{"compound": "wurtzite gallium mononitride", "system": "Cd–Mg complex (Cd_Ga–Mg_Ga), charge 0, spin 1, about Cs symmetry, nucleus: Ga with 4 N at 1.92 to 1.95 Å, 3.82 Å from the atom with the most spin, mean of 2 alike", "method": "PBEsol on HSE06 geometries", "nuclear quadrupole coupling constant (NQCC) of gallium-69 [MHz]": -5.64, "spin density integrated over the atom's Voronoi cell [electrons]": 0.002}